DFT results

When a Cl atom (bonded to Ta; Cl-Ta 2.30 Å) of intact adsorbed TaCl5 on bare (0001)-oriented β-Si3N4 surface (θ = 0.67 nm⁻²) is calculated with r2SCAN on r2SCAN+rVV10 geometries (remark: the surface is metastable, as it has a lower form; partly dissociated, with a bond stretched by over 18%), the Bader charge of Cl (ground state) is -0.51 e.
We ran r2SCAN on r2SCAN+rVV10 geometries on a Cl atom (in Cl3Si; bonded to Si, and to Si of the surface) of reacted SiCl4 (split into Cl3Si (on C and Si) and Cl (on Si)) on clean hexagonal 4H-SiC(11-20) (θ = 0.93 nm⁻²) (remark: other products may be lower) and found that its Bader charge of Cl (ground state) is -0.76 e, its Bader charge of Cl (with the core hole, counting its charge) is -0.08 e and its adsorbate's gain of Bader electrons with the core hole (which overstates the charge transfer) is 0.26.
When a Cl atom (bonded to B; one of 3 alike) of intact adsorbed BCl3 on amorphous Si2N2O with 1.7 NH2, 3.4 OH and 3.4 NH per nm² (coverage 0.85 per nm²) is calculated with r2SCAN on r2SCAN+rVV10 geometries (remark: one small patch, and a learned potential made the glass; the surface is metastable, as it has a lower form; a bond of the surface opens), the Bader charge of Cl (ground state) is -0.73 e, the Bader charge of Cl (with the core hole, counting its charge) is 0.02 e, the adsorbate's gain of Bader electrons with the core hole (which overstates the charge transfer) is 0.12 and the range of the initial-state Cl 2p3/2 shifts over the like atoms (highest less lowest) is 0.25 eV.
We ran r2SCAN on r2SCAN+rVV10 geometries on a Cl atom (bonded to 2 Zr of the surface) of reacted SiMeCl3 (split into CH3Cl2Si (on O and Zr) and Cl (on Zr)) on bare monoclinic ZrO2(-111) (coverage 0.75 per nm²) (remark: other products may be lower) and found that its Bader charge of Cl (ground state) is -0.73 e, its Bader charge of Cl (with the core hole, counting its charge) is 0.00 e and its adsorbate's gain of Bader electrons with the core hole (which overstates the charge transfer) is 0.23.
We ran r2SCAN on r2SCAN+rVV10 geometries on a Cl atom (bonded to Si) of intact adsorbed SiCl2 on bare NiSi(010), in the setting Pnma, whose b is the shortest axis (coverage 0.89 per nm²) (remark: the thin slab distorts; the surface is metastable, as it has a lower form; at best metastable, as a reacted form is lower) and found that its Bader charge of Cl (ground state) is -0.75 e, its Bader charge of Cl (with the core hole, counting its charge) is -0.07 e and its adsorbate's gain of Bader electrons with the core hole (which overstates the charge transfer) is 0.80.
We ran r2SCAN on r2SCAN+rVV10 geometries on a Cl atom (bonded to Cl, and to Hf of the surface) of intact adsorbed Cl2 on fluorine-terminated m-HfO2(001) with a bridging F density of 7.6 nm⁻² (θ = 0.95 nm⁻²) (remark: one of several forms of this termination; the surface is metastable, as it has a lower form; less sure, as electrons probably drifted into a level that the hole pulls down) and found that its Bader charge of Cl (with the core hole, counting its charge) is 0.38 e and its adsorbate's gain of Bader electrons with the core hole (which overstates the charge transfer) is 0.35.
When a Cl atom (in Cl2S, which has no bond to the surface; bonded to S; one of 2 alike) of reacted SOCl2 (split into Cl2S (with no bond to the surface) and O (on Si)) on Si(100)-(2×1) with two Cl atoms per dimer, one at each end (θ = 0.85 nm⁻²) is calculated with r2SCAN on r2SCAN+rVV10 geometries (remark: other products may be lower; less sure, as electrons probably drifted into a level that the hole pulls down), the Bader charge of Cl (with the core hole, counting its charge) is 0.26 e and the adsorbate's gain of Bader electrons with the core hole (which overstates the charge transfer) is 0.11.
When a Cl atom (bonded to Ga) of intact adsorbed GaCl3 on bare CoSi2(111) slab whose topmost trilayer is Si–Co–Si (θ = 0.91 nm⁻²) is calculated with r2SCAN on r2SCAN+rVV10 geometries (remark: partly dissociated, with a bond stretched by over 18%; at best metastable, as a reacted form is lower), the Bader charge of Cl (ground state) is -0.55 e, the Bader charge of Cl (with the core hole, counting its charge) is 0.07 e and the adsorbate's gain of Bader electrons with the core hole (which overstates the charge transfer) is 0.58.